First-principles data

r²SCAN gives BaLaNO in R3m, rhombohedral a mean electron mass of 0.67 m_e.
MACE-MPA-0 (machine-learned potential) predicts that the (010) face of nickel silicide (Ni2Si) in Pmmn, orthorhombic (9.4 Å thin film) has a surface energy of 2.06 J/m2.
GGA-PBEsol predicts that K substituting for La in La2Fe2Al2C in C2/m (1 in 8) has a density of states within about 0.4 eV of the Fermi level of 0.765 states/eV per atom.
r2SCAN+rVV10+SOC predicts that the (001) face of intermetallic ZrBi in P213, cubic (11.5 Å thin film) has a density of states within about 0.4 eV of the Fermi level of 0.614 states/eV per atom.